Computed values

Calculations on ordered Ta3Te0.5S1.5 [Amm2] with SevenNet-0 (machine-learned potential) (remark: doubtful: it includes the strain energy of another functional's geometry) yield an energy of mixing from Ta3Te2 and Ta3S2 in the I4/mmm structure of 6.264 meV/atom.